Computed values

Within DFT-r2SCAN, NaGe2N3 (Cmc2_1) is found to have a lattice thermal conductivity along a at 300 K by the Boltzmann equation in r2SCAN of 24.99 W/(m K), a lattice thermal conductivity along b at 300 K by the Boltzmann equation in r2SCAN of 31.49 W/(m K), a lattice thermal conductivity along c at 300 K by the Boltzmann equation in r2SCAN of 32.78 W/(m K), a free path beyond which half of the heat is carried at 300 K by the Boltzmann equation in r2SCAN of 171.0 nm, a mean lattice thermal conductivity with one isotope of each element at 300 K by the Boltzmann equation in r2SCAN of 30.59 W/(m K) and a share of the heat-carrying phonons' scattering that is by four-phonon collisions at 300 K by the Boltzmann equation in r2SCAN of 6.2 %.
CsErZnTe3 (Cmcm) was studied in r²SCAN+rVV10, where its lattice thermal conductivity along a at 300 K by the Boltzmann equation in r2SCAN equals 1.90 W/(m K), its lattice thermal conductivity along b at 300 K by the Boltzmann equation in r2SCAN equals 0.48 W/(m K), its lattice thermal conductivity along c at 300 K by the Boltzmann equation in r2SCAN equals 1.18 W/(m K), its free path beyond which half of the heat is carried at 300 K by the Boltzmann equation in r2SCAN equals 16.5 nm, its mean lattice thermal conductivity with one isotope of each element at 300 K by the Boltzmann equation in r2SCAN equals 1.20 W/(m K) and its share of the heat-carrying phonons' scattering that is by four-phonon collisions at 300 K by the Boltzmann equation in r2SCAN equals 11.1 %.
RhSbSe (P213) was studied in r²SCAN+rVV10, where its lattice thermal conductivity along a at 300 K by the Boltzmann equation in r2SCAN equals 18.15 W/(m K), its lattice thermal conductivity along b at 300 K by the Boltzmann equation in r2SCAN equals 18.15 W/(m K), its lattice thermal conductivity along c at 300 K by the Boltzmann equation in r2SCAN equals 18.15 W/(m K), its free path beyond which half of the heat is carried at 300 K by the Boltzmann equation in r2SCAN equals 99.9 nm, its mean lattice thermal conductivity with one isotope of each element at 300 K by the Boltzmann equation in r2SCAN equals 19.12 W/(m K) and its share of the heat-carrying phonons' scattering that is by four-phonon collisions at 300 K by the Boltzmann equation in r2SCAN equals 3.6 %.
AlGe2Sb (I-42d) was studied in r²SCAN+rVV10, where its lattice thermal conductivity along a at 300 K by the Boltzmann equation in r2SCAN equals 20.11 W/(m K), its lattice thermal conductivity along b at 300 K by the Boltzmann equation in r2SCAN equals 20.11 W/(m K), its lattice thermal conductivity along c at 300 K by the Boltzmann equation in r2SCAN equals 16.75 W/(m K), its free path beyond which half of the heat is carried at 300 K by the Boltzmann equation in r2SCAN equals 202.3 nm, its mean lattice thermal conductivity with one isotope of each element at 300 K by the Boltzmann equation in r2SCAN equals 20.22 W/(m K) and its share of the heat-carrying phonons' scattering that is by four-phonon collisions at 300 K by the Boltzmann equation in r2SCAN equals 11.3 %.
CuIn3Sb2Te2 (P-4m2) was studied in r²SCAN+rVV10, where its lattice thermal conductivity along a at 300 K by the Boltzmann equation in r2SCAN equals 7.55 W/(m K), its lattice thermal conductivity along b at 300 K by the Boltzmann equation in r2SCAN equals 7.55 W/(m K), its lattice thermal conductivity along c at 300 K by the Boltzmann equation in r2SCAN equals 5.83 W/(m K), its free path beyond which half of the heat is carried at 300 K by the Boltzmann equation in r2SCAN equals 114.6 nm, its mean lattice thermal conductivity with one isotope of each element at 300 K by the Boltzmann equation in r2SCAN equals 7.03 W/(m K) and its share of the heat-carrying phonons' scattering that is by four-phonon collisions at 300 K by the Boltzmann equation in r2SCAN equals 19.8 %.
Within DFT-r2SCAN, AgCd2InSe4 (I-42m) is found to have a lattice thermal conductivity along a at 300 K by the Boltzmann equation in r2SCAN of 1.88 W/(m K), a lattice thermal conductivity along b at 300 K by the Boltzmann equation in r2SCAN of 1.88 W/(m K), a lattice thermal conductivity along c at 300 K by the Boltzmann equation in r2SCAN of 2.04 W/(m K), a free path beyond which half of the heat is carried at 300 K by the Boltzmann equation in r2SCAN of 59.2 nm, a mean lattice thermal conductivity with one isotope of each element at 300 K by the Boltzmann equation in r2SCAN of 1.94 W/(m K) and a share of the heat-carrying phonons' scattering that is by four-phonon collisions at 300 K by the Boltzmann equation in r2SCAN of 37.5 %.
ScSb3Te6 (R-3m) was studied in r²SCAN+rVV10, where its lattice thermal conductivity along a at 300 K by the Boltzmann equation in r2SCAN equals 1.91 W/(m K), its lattice thermal conductivity along b at 300 K by the Boltzmann equation in r2SCAN equals 1.91 W/(m K), its lattice thermal conductivity along c at 300 K by the Boltzmann equation in r2SCAN equals 0.63 W/(m K), its free path beyond which half of the heat is carried at 300 K by the Boltzmann equation in r2SCAN equals 34.3 nm, its mean lattice thermal conductivity with one isotope of each element at 300 K by the Boltzmann equation in r2SCAN equals 1.49 W/(m K) and its share of the heat-carrying phonons' scattering that is by four-phonon collisions at 300 K by the Boltzmann equation in r2SCAN equals 6.9 %.
Within DFT-r2SCAN, kesterite Ag2ZnSnTe4 is found to have a lattice thermal conductivity along a at 300 K by the Boltzmann equation in r2SCAN of 1.70 W/(m K), a lattice thermal conductivity along b at 300 K by the Boltzmann equation in r2SCAN of 1.70 W/(m K), a lattice thermal conductivity along c at 300 K by the Boltzmann equation in r2SCAN of 1.66 W/(m K), a free path beyond which half of the heat is carried at 300 K by the Boltzmann equation in r2SCAN of 109.8 nm, a mean lattice thermal conductivity with one isotope of each element at 300 K by the Boltzmann equation in r2SCAN of 1.69 W/(m K) and a share of the heat-carrying phonons' scattering that is by four-phonon collisions in r2SCAN at 300 K of 26.1 %.
Within DFT-r2SCAN, beta-Mg2Si is found to have a lattice thermal conductivity along a at 300 K by the Boltzmann equation in r2SCAN of 12.43 W/(m K), a lattice thermal conductivity along b at 300 K by the Boltzmann equation in r2SCAN of 12.43 W/(m K), a lattice thermal conductivity along c at 300 K by the Boltzmann equation in r2SCAN of 12.43 W/(m K), a free path beyond which half of the heat is carried at 300 K by the Boltzmann equation in r2SCAN of 27.5 nm, a mean lattice thermal conductivity with one isotope of each element at 300 K by the Boltzmann equation in r2SCAN of 13.51 W/(m K) and a share of the heat-carrying phonons' scattering that is by four-phonon collisions at 300 K by the Boltzmann equation in r2SCAN of 8.5 %. As measured, it has a thermal conductivity of 8 W/(m K) and a thermal conductivity of 7.9 W/(m K) (298 K, lattice part).
Within DFT-r2SCAN, CuNbO3 (C2/m) is found to have a lattice thermal conductivity along a at 300 K by the Boltzmann equation in r2SCAN of 1.86 W/(m K), a lattice thermal conductivity along b at 300 K by the Boltzmann equation in r2SCAN of 1.37 W/(m K), a lattice thermal conductivity along c at 300 K by the Boltzmann equation in r2SCAN of 1.78 W/(m K), a free path beyond which half of the heat is carried at 300 K by the Boltzmann equation in r2SCAN of 11.9 nm, a mean lattice thermal conductivity with one isotope of each element at 300 K by the Boltzmann equation in r2SCAN of 1.67 W/(m K) and a share of the heat-carrying phonons' scattering that is by four-phonon collisions at 300 K by the Boltzmann equation in r2SCAN of 22.9 %.
InSbTe2 (R3m) was studied in r²SCAN+rVV10 (remark: without scattering by electrons), where its lattice thermal conductivity along a at 300 K by the Boltzmann equation in r2SCAN equals 0.77 W/(m K), its lattice thermal conductivity along b at 300 K by the Boltzmann equation in r2SCAN equals 0.77 W/(m K), its lattice thermal conductivity along c at 300 K by the Boltzmann equation in r2SCAN equals 0.39 W/(m K), its mean lattice thermal conductivity with one isotope of each element at 300 K by the Boltzmann equation in r2SCAN equals 0.65 W/(m K) and its lattice thermal conductivity in its best direction at 300 K by the Boltzmann equation in r2SCAN equals 0.77 W/(m K).
Sr3As4 (Fdd2) was studied in r²SCAN+rVV10, where its lattice thermal conductivity along a at 300 K by the Boltzmann equation in r2SCAN equals 1.96 W/(m K), its lattice thermal conductivity along b at 300 K by the Boltzmann equation in r2SCAN equals 1.69 W/(m K), its lattice thermal conductivity along c at 300 K by the Boltzmann equation in r2SCAN equals 1.87 W/(m K), its free path beyond which half of the heat is carried at 300 K by the Boltzmann equation in r2SCAN equals 31.2 nm, its mean lattice thermal conductivity with one isotope of each element at 300 K by the Boltzmann equation in r2SCAN equals 1.84 W/(m K) and its share of the heat-carrying phonons' scattering that is by four-phonon collisions at 300 K by the Boltzmann equation in r2SCAN equals 4.5 %.
CuCd2InS4 (I-42m) was studied in r²SCAN+rVV10, where its lattice thermal conductivity along a at 300 K by the Boltzmann equation in r2SCAN equals 7.63 W/(m K), its lattice thermal conductivity along b at 300 K by the Boltzmann equation in r2SCAN equals 7.63 W/(m K), its lattice thermal conductivity along c at 300 K by the Boltzmann equation in r2SCAN equals 7.15 W/(m K), its free path beyond which half of the heat is carried at 300 K by the Boltzmann equation in r2SCAN equals 146.1 nm, its mean lattice thermal conductivity with one isotope of each element at 300 K by the Boltzmann equation in r2SCAN equals 7.58 W/(m K) and its share of the heat-carrying phonons' scattering that is by four-phonon collisions at 300 K by the Boltzmann equation in r2SCAN equals 25.4 %.
Within r²SCAN+rVV10, Zn2Si2SbAs3 (C2) is found to have a lattice thermal conductivity along a at 300 K by the Boltzmann equation in r2SCAN of 16.75 W/(m K), a lattice thermal conductivity along b at 300 K by the Boltzmann equation in r2SCAN of 16.42 W/(m K), a lattice thermal conductivity along c at 300 K by the Boltzmann equation in r2SCAN of 18.12 W/(m K), a free path beyond which half of the heat is carried at 300 K by the Boltzmann equation in r2SCAN of 227.6 nm, a mean lattice thermal conductivity with one isotope of each element at 300 K by the Boltzmann equation in r2SCAN of 17.69 W/(m K) and a share of the heat-carrying phonons' scattering that is by four-phonon collisions at 300 K by the Boltzmann equation in r2SCAN of 10.5 %.
Y2Ge2O7 (P21/m) was studied in DFT-r2SCAN, where its lattice thermal conductivity along a at 300 K by the Boltzmann equation in r2SCAN equals 7.27 W/(m K), its lattice thermal conductivity along b at 300 K by the Boltzmann equation in r2SCAN equals 6.38 W/(m K), its lattice thermal conductivity along c at 300 K by the Boltzmann equation in r2SCAN equals 7.16 W/(m K), its free path beyond which half of the heat is carried at 300 K by the Boltzmann equation in r2SCAN equals 60.8 nm, its mean lattice thermal conductivity with one isotope of each element at 300 K by the Boltzmann equation in r2SCAN equals 6.74 W/(m K) and its share of the heat-carrying phonons' scattering that is by four-phonon collisions at 300 K by the Boltzmann equation in r2SCAN equals 3.7 %.
ScTe2 (C2/m) was studied in DFT-r2SCAN (remark: without scattering by electrons), where its lattice thermal conductivity along a at 300 K by the Boltzmann equation in r2SCAN equals 2.06 W/(m K), its lattice thermal conductivity along b at 300 K by the Boltzmann equation in r2SCAN equals 5.84 W/(m K), its lattice thermal conductivity along c at 300 K by the Boltzmann equation in r2SCAN equals 4.93 W/(m K), its mean lattice thermal conductivity with one isotope of each element at 300 K by the Boltzmann equation in r2SCAN equals 4.38 W/(m K) and its lattice thermal conductivity in its best direction at 300 K by the Boltzmann equation in r2SCAN equals 5.84 W/(m K).
Within DFT-r2SCAN, MgZn2Te3 (Cc) is found to have a lattice thermal conductivity along a at 300 K by the Boltzmann equation in r2SCAN of 12.47 W/(m K), a lattice thermal conductivity along b at 300 K by the Boltzmann equation in r2SCAN of 11.74 W/(m K), a lattice thermal conductivity along c at 300 K by the Boltzmann equation in r2SCAN of 12.26 W/(m K), a free path beyond which half of the heat is carried at 300 K by the Boltzmann equation in r2SCAN of 400.6 nm, a mean lattice thermal conductivity with one isotope of each element at 300 K by the Boltzmann equation in r2SCAN of 12.36 W/(m K) and a share of the heat-carrying phonons' scattering that is by four-phonon collisions at 300 K by the Boltzmann equation in r2SCAN of 18.0 %.
Within DFT-r2SCAN, calcite-type InBO3 is found to have a lattice thermal conductivity along a at 300 K by the Boltzmann equation in r2SCAN of 16.72 W/(m K), a lattice thermal conductivity along b at 300 K by the Boltzmann equation in r2SCAN of 16.72 W/(m K), a lattice thermal conductivity along c at 300 K by the Boltzmann equation in r2SCAN of 16.51 W/(m K), a free path beyond which half of the heat is carried at 300 K by the Boltzmann equation in r2SCAN of 53.5 nm, a mean lattice thermal conductivity with one isotope of each element at 300 K by the Boltzmann equation in r2SCAN of 16.83 W/(m K) and a share of the heat-carrying phonons' scattering that is by four-phonon collisions at 300 K by the Boltzmann equation in r2SCAN of 4.7 %.
Within DFT-r2SCAN, GaSiO3 (P-31m) is found to have a lattice thermal conductivity along a at 300 K by the Boltzmann equation in r2SCAN of 49.70 W/(m K), a lattice thermal conductivity along b at 300 K by the Boltzmann equation in r2SCAN of 49.70 W/(m K), a lattice thermal conductivity along c at 300 K by the Boltzmann equation in r2SCAN of 30.01 W/(m K), a free path beyond which half of the heat is carried at 300 K by the Boltzmann equation in r2SCAN of 295.7 nm, a mean lattice thermal conductivity with one isotope of each element at 300 K by the Boltzmann equation in r2SCAN of 43.72 W/(m K) and a share of the heat-carrying phonons' scattering that is by four-phonon collisions at 300 K by the Boltzmann equation in r2SCAN of 2.1 %.
LiLa2SbO6 (P21/c) was studied in DFT-r2SCAN, where its lattice thermal conductivity along a at 300 K by the Boltzmann equation in r2SCAN equals 2.84 W/(m K), its lattice thermal conductivity along b at 300 K by the Boltzmann equation in r2SCAN equals 2.05 W/(m K), its lattice thermal conductivity along c at 300 K by the Boltzmann equation in r2SCAN equals 2.71 W/(m K), its free path beyond which half of the heat is carried at 300 K by the Boltzmann equation in r2SCAN equals 29.5 nm, its mean lattice thermal conductivity with one isotope of each element at 300 K by the Boltzmann equation in r2SCAN equals 2.61 W/(m K) and its share of the heat-carrying phonons' scattering that is by four-phonon collisions at 300 K by the Boltzmann equation in r2SCAN equals 7.3 %.
Within DFT-r2SCAN, AgAlTe2 (I-42d) is found to have a lattice thermal conductivity along a at 300 K by the Boltzmann equation in r2SCAN of 1.64 W/(m K), a lattice thermal conductivity along b at 300 K by the Boltzmann equation in r2SCAN of 1.64 W/(m K), a lattice thermal conductivity along c at 300 K by the Boltzmann equation in r2SCAN of 1.56 W/(m K), a free path beyond which half of the heat is carried at 300 K by the Boltzmann equation in r2SCAN of 67.9 nm, a mean lattice thermal conductivity with one isotope of each element at 300 K by the Boltzmann equation in r2SCAN of 1.62 W/(m K) and a share of the heat-carrying phonons' scattering that is by four-phonon collisions at 300 K by the Boltzmann equation in r2SCAN of 24.9 %.
HfSi2O6 (C2/c) was studied in DFT-r2SCAN, where its lattice thermal conductivity along a at 300 K by the Boltzmann equation in r2SCAN equals 9.17 W/(m K), its lattice thermal conductivity along b at 300 K by the Boltzmann equation in r2SCAN equals 9.34 W/(m K), its lattice thermal conductivity along c at 300 K by the Boltzmann equation in r2SCAN equals 13.51 W/(m K), its free path beyond which half of the heat is carried at 300 K by the Boltzmann equation in r2SCAN equals 43.7 nm, its mean lattice thermal conductivity with one isotope of each element at 300 K by the Boltzmann equation in r2SCAN equals 10.48 W/(m K) and its share of the heat-carrying phonons' scattering that is by four-phonon collisions at 300 K by the Boltzmann equation in r2SCAN equals 14.0 %.
Within r²SCAN+rVV10, CaGa2SnAs4 (I-42m) is found to have a lattice thermal conductivity along a at 300 K by the Boltzmann equation in r2SCAN of 2.43 W/(m K), a lattice thermal conductivity along b at 300 K by the Boltzmann equation in r2SCAN of 2.43 W/(m K), a lattice thermal conductivity along c at 300 K by the Boltzmann equation in r2SCAN of 1.89 W/(m K), a free path beyond which half of the heat is carried at 300 K by the Boltzmann equation in r2SCAN of 8.1 nm, a mean lattice thermal conductivity with one isotope of each element at 300 K by the Boltzmann equation in r2SCAN of 2.26 W/(m K) and a share of the heat-carrying phonons' scattering that is by four-phonon collisions at 300 K by the Boltzmann equation in r2SCAN of 11.3 %.
Zn2GeTe4 (I-42m) was studied in r²SCAN+rVV10, where its lattice thermal conductivity along a at 300 K by the Boltzmann equation in r2SCAN equals 3.94 W/(m K), its lattice thermal conductivity along b at 300 K by the Boltzmann equation in r2SCAN equals 3.94 W/(m K), its lattice thermal conductivity along c at 300 K by the Boltzmann equation in r2SCAN equals 5.58 W/(m K), its free path beyond which half of the heat is carried at 300 K by the Boltzmann equation in r2SCAN equals 82.8 nm, its mean lattice thermal conductivity with one isotope of each element at 300 K by the Boltzmann equation in r2SCAN equals 4.58 W/(m K) and its share of the heat-carrying phonons' scattering that is by four-phonon collisions at 300 K by the Boltzmann equation in r2SCAN equals 9.0 %.
Within DFT-r2SCAN, CuAl3As2Se2 (P-4m2) is found to have a lattice thermal conductivity along a at 300 K by the Boltzmann equation in r2SCAN of 12.48 W/(m K), a lattice thermal conductivity along b at 300 K by the Boltzmann equation in r2SCAN of 12.48 W/(m K), a lattice thermal conductivity along c at 300 K by the Boltzmann equation in r2SCAN of 5.92 W/(m K), a free path beyond which half of the heat is carried at 300 K by the Boltzmann equation in r2SCAN of 96.5 nm, a mean lattice thermal conductivity with one isotope of each element at 300 K by the Boltzmann equation in r2SCAN of 10.44 W/(m K) and a share of the heat-carrying phonons' scattering that is by four-phonon collisions in r2SCAN at 300 K of 15.4 %.
BeAl2SiN4 (I-42m) was studied in r²SCAN+rVV10, where its lattice thermal conductivity along a at 300 K by the Boltzmann equation in r2SCAN equals 109.30 W/(m K), its lattice thermal conductivity along b at 300 K by the Boltzmann equation in r2SCAN equals 109.30 W/(m K), its lattice thermal conductivity along c at 300 K by the Boltzmann equation in r2SCAN equals 128.43 W/(m K), its free path beyond which half of the heat is carried at 300 K by the Boltzmann equation in r2SCAN equals 134.7 nm, its mean lattice thermal conductivity with one isotope of each element at 300 K by the Boltzmann equation in r2SCAN equals 116.92 W/(m K) and its share of the heat-carrying phonons' scattering that is by four-phonon collisions at 300 K by the Boltzmann equation in r2SCAN equals 2.4 %.
Within DFT-r2SCAN, Ca6Sn2NF (Fm-3m) is found to have a lattice thermal conductivity along a at 300 K by the Boltzmann equation in r2SCAN of 3.48 W/(m K), a lattice thermal conductivity along b at 300 K by the Boltzmann equation in r2SCAN of 3.48 W/(m K), a lattice thermal conductivity along c at 300 K by the Boltzmann equation in r2SCAN of 3.48 W/(m K), a free path beyond which half of the heat is carried at 300 K by the Boltzmann equation in r2SCAN of 18.7 nm, a mean lattice thermal conductivity with one isotope of each element at 300 K by the Boltzmann equation in r2SCAN of 3.54 W/(m K) and a share of the heat-carrying phonons' scattering that is by four-phonon collisions at 300 K by the Boltzmann equation in r2SCAN of 15.6 %.
Cu2Al2Te3S (C2) was studied in DFT-r2SCAN, where its lattice thermal conductivity along a at 300 K by the Boltzmann equation in r2SCAN equals 7.54 W/(m K), its lattice thermal conductivity along b at 300 K by the Boltzmann equation in r2SCAN equals 6.27 W/(m K), its lattice thermal conductivity along c at 300 K by the Boltzmann equation in r2SCAN equals 6.99 W/(m K), its free path beyond which half of the heat is carried at 300 K by the Boltzmann equation in r2SCAN equals 168.1 nm, its mean lattice thermal conductivity with one isotope of each element at 300 K by the Boltzmann equation in r2SCAN equals 7.07 W/(m K) and its share of the heat-carrying phonons' scattering that is by four-phonon collisions at 300 K by the Boltzmann equation in r2SCAN equals 11.8 %.
Sc4In2O9 (P-3c1) was studied in r²SCAN+rVV10, where its lattice thermal conductivity along a at 300 K by the Boltzmann equation in r2SCAN equals 10.14 W/(m K), its lattice thermal conductivity along b at 300 K by the Boltzmann equation in r2SCAN equals 10.14 W/(m K), its lattice thermal conductivity along c at 300 K by the Boltzmann equation in r2SCAN equals 10.70 W/(m K), its free path beyond which half of the heat is carried at 300 K by the Boltzmann equation in r2SCAN equals 101.4 nm, its mean lattice thermal conductivity with one isotope of each element at 300 K by the Boltzmann equation in r2SCAN equals 10.38 W/(m K) and its share of the heat-carrying phonons' scattering that is by four-phonon collisions at 300 K by the Boltzmann equation in r2SCAN equals 3.5 %.
BiAlTeO6 (P312) was studied in DFT-r2SCAN, where its lattice thermal conductivity along a at 300 K by the Boltzmann equation in r2SCAN equals 7.34 W/(m K), its lattice thermal conductivity along b at 300 K by the Boltzmann equation in r2SCAN equals 7.34 W/(m K), its lattice thermal conductivity along c at 300 K by the Boltzmann equation in r2SCAN equals 5.34 W/(m K), its free path beyond which half of the heat is carried at 300 K by the Boltzmann equation in r2SCAN equals 22.1 nm, its mean lattice thermal conductivity with one isotope of each element at 300 K by the Boltzmann equation in r2SCAN equals 6.71 W/(m K) and its share of the heat-carrying phonons' scattering that is by four-phonon collisions at 300 K by the Boltzmann equation in r2SCAN equals 7.1 %.
Ag2BeSiS4 (I-4) was studied in DFT-r2SCAN, where its lattice thermal conductivity along a at 300 K by the Boltzmann equation in r2SCAN equals 1.52 W/(m K), its lattice thermal conductivity along b at 300 K by the Boltzmann equation in r2SCAN equals 1.52 W/(m K), its lattice thermal conductivity along c at 300 K by the Boltzmann equation in r2SCAN equals 1.20 W/(m K), its free path beyond which half of the heat is carried at 300 K by the Boltzmann equation in r2SCAN equals 8.9 nm, its mean lattice thermal conductivity with one isotope of each element at 300 K by the Boltzmann equation in r2SCAN equals 1.42 W/(m K) and its share of the heat-carrying phonons' scattering that is by four-phonon collisions at 300 K by the Boltzmann equation in r2SCAN equals 29.2 %.
Ag2Ga2Te3Se (C2) was studied in r²SCAN+rVV10, where its lattice thermal conductivity along a at 300 K by the Boltzmann equation in r2SCAN equals 1.04 W/(m K), its lattice thermal conductivity along b at 300 K by the Boltzmann equation in r2SCAN equals 1.09 W/(m K), its lattice thermal conductivity along c at 300 K by the Boltzmann equation in r2SCAN equals 1.09 W/(m K), its free path beyond which half of the heat is carried at 300 K by the Boltzmann equation in r2SCAN equals 21.5 nm, its mean lattice thermal conductivity with one isotope of each element at 300 K by the Boltzmann equation in r2SCAN equals 1.06 W/(m K) and its share of the heat-carrying phonons' scattering that is by four-phonon collisions at 300 K by the Boltzmann equation in r2SCAN equals 25.2 %.